crystal, symmetry, system, method, result
Pd3P2S8, P-3m1, -, PBE+D3(BJ), theoretical minimum direct band gap 1.564 eV
GaAl3Cd2Se8, C2, -, PET-OMat-S+D3(BJ) (machine-learned potential), aggregate shear-wave velocity VS 2.094 km/s; elastic-constant Debye temperature TD 236.2 K
HfSiC2, P3m1, -, HSE, theoretical maximum gap around the Fermi energy 1.344 eV; theoretical highest occupied to lowest unoccupied eigenvalue gap 1.344 eV
SnZrHfSe6, P3m1, "Sc_Zr, on 1 of 4 sublattice sites", PBE+D3(BJ), theoretical highest occupied to lowest unoccupied eigenvalue gap 0.000 eV